crystal & system & method & remark & result \\
\hline
clean (0001) facet of Ru & reaction HfCp(NMe2)3 → C11H22HfN3* + H* (by C-H scission; HfCp(NMe2)3 = (cyclopentadienyl)tris(dimethylamido)hafnium) at a full inhibitor layer of butylamine (bound by BuNH2 → C4H10N* + ½ H2; 2.5 per nm²), less one molecule per cell,, in-plane cell area 1.57 nm² & rev-vdW-DF2//r²SCAN+rVV10 & not checked against measurements & energy of the adsorbed products relative to the separated reactants -1.59 eV \\
Al(C$_2$H$_5$)I$_2$(a) → Al(C$_2$H$_5$)I(a) + I(a) on the Al-terminated (001) face of θ-CuAl$_2$ & - & RPBE//rev-vdW-DF2 & this method puts whole depositions too far uphill & surface reaction energy ΔE, each adsorbate in its own cell 0.08 eV \\
Si(100)-(2×1):H with one H per dimer atom & reaction Hacac → acac* + H* (by O-H scission, opening one of the surface's Si-Si bonds; Hacac = acetylacetone (enol)), in-plane cell area 1.18 nm² & optB88-vdW//r²SCAN+rVV10 & not checked against measurements & E(adsorbed products) − E(separated reactants), with the surface annealed -0.75 eV \\
reaction CH$_2$C(O)O* + O* → CHC(O)O* + OH* on the Ir(111) surface & - & rev-vdW-DF2 & not checked against measurements & surface reaction energy ΔE, each adsorbate in its own cell 0.39 eV \\
Mo(110) with 0.9 F per nm² on its terrace & etch step *MoO + *F → MoOF(g) (the Mo is an adatom, and takes F from the terrace), 1.12 nm² cell & RPBE//r²SCAN+rVV10 & not checked against measurements & ΔE$_{rxn}$ (to adsorbed products) -0.44 eV; reaction energy to the most stable adsorbed product state found -0.75 eV \\
dissociation of adsorbed TaBr$_2$ into TaBr* and Br* on Al-terminated Al$_3$Ta(110) & - & rev-vdW-DF2 & this method puts whole depositions too far uphill & surface reaction energy ΔE, each adsorbate in its own cell 0.44 eV \\
amorphous HfO$_2$ with 6.7×10¹⁴ OH/cm² & reaction C4H4N* + H2O → pyrrole + OH* at a full inhibitor layer of pyrrole (bound by pyrrole + OH* → C4H4N* + H2O; 3.3 per nm²), in-plane cell area 1.19 nm² & r²SCAN+rVV10 & this method missed its lab check on layers' densities and losses; one patch of a glass that a learned potential made & energy of the adsorbed products relative to the separated reactants -1.23 eV; ΔE$_{rxn}$ (separated reactants → separated products) -0.30 eV; energy of desorption of the volatile product 0.93 eV \\
hydrogenated amorphous SiC with 42 atomic percent hydrogen (simulated as Si$_{40}$C$_{44}$H$_{60}$) & reaction Si-H + H2O → Si-OH + H2 of one molecule with one Si-H bond, r(Si–H) = 1.49 Å, one bond selected for low E$_{product}$, attacked Si CN = 1 (H) + 3 (C), leaving H CN = 1 (Si) & r²SCAN on r²SCAN+rVV10 geometries & the same calculation in r2SCAN+rVV10 missed its lab check on reaction energies; the glass is a bond-switching model & reaction energy (relative to the gas-phase molecule and pristine glass, by-product in the gas phase, negative if exothermic) -0.97 eV \\
CH$_3$C(CH)CH$_3$* → CH$_3$C(C)CH$_3$* + H* on Rh(111) & - & optB88-vdW//rev-vdW-DF2 & not checked against measurements & surface reaction energy ΔE, each adsorbate in its own cell -0.48 eV \\
the reaction SiHI* → SiI* + H* on Ni/Si-terminated NiSi(010) (axes b < a < c) & - & RPBE//rev-vdW-DF2 & not checked against measurements & surface reaction energy ΔE, each adsorbate in its own cell -0.45 eV \\
amorphous Sc2O3 & reaction Sc-O + H2O → Sc-OH + H-O of one molecule with one Sc-O bond, at one 2.02 Å bond picked for a low transition state, with the attacked Sc bonded to 6 O, and the leaving O to 3 Sc at angles of 98° and 123° to the bond & r²SCAN+rVV10 & this method missed its lab check on reaction energies; a learned potential made the glass; other bonds change too; the search is unsure in glasses with a metal; the attacked bond doesn't fully break & net reaction energy E$_{rxn}$ (reference: molecule in vacuum and empty glass matrix, negative values favorable) -0.77 eV \\
elementary step ScBr* + H* ⟶ Sc* + HBr* on Al/Sc-terminated Al$_3$Sc(111) & - & optB88-vdW//rev-vdW-DF2 & this method puts whole depositions too far uphill & surface reaction energy ΔE, each adsorbate in its own cell 2.88 eV \\
SiF$_2$I* -> SiF$_2$* + I* on RhSi(011) with the MnP structure, Si-terminated, in the b < a < c setting & - & optB88-vdW//rev-vdW-DF2 & not checked against measurements & surface reaction energy ΔE, each adsorbate in its own cell -0.41 eV \\
the reaction AlBr2I* → AlBrI* + Br* on Al-terminated γ-TiAl(110) & - & r²SCAN+rVV10//rev-vdW-DF2 & this method puts whole depositions too far uphill; the slab's lower magnetic state isn't used & surface reaction energy ΔE, each adsorbate in its own cell 0.04 eV \\
amorphous SiO2 with 4.1 OH per nm² & reaction O-H* + HfI4 → O-HfI3* + HI at a full inhibitor layer of (dimethylamino)trimethylsilane (bound by SiMe3(NMe2) + H* → SiC3H9* + C2H7N; 2.8 per nm²), 1.45 nm² cell & ωB97M-V//r²SCAN+rVV10 & not checked against measurements; one patch of a glass that a learned potential made; the slab has a lower form & energy of the adsorbed products relative to the separated reactants 0.75 eV; ΔE$_{rxn}$ (separated reactants → separated products) 0.77 eV \\
Si(001) 2×1 surface without co-adsorbates & reaction H* + H* → H2(g) (recombinative desorption) at facing atoms of two dimer rows (Si-H and Ge-H), in-plane supercell area 2.36 nm² & rev-vdW-DF2//r²SCAN+rVV10 & not checked against measurements; a bare dimer is flat rather than buckled in some state; a state with two lone dangling bonds may have a lower, spin-polarized form; its electronic state is in doubt & reaction energy with products still adsorbed 1.62 eV \\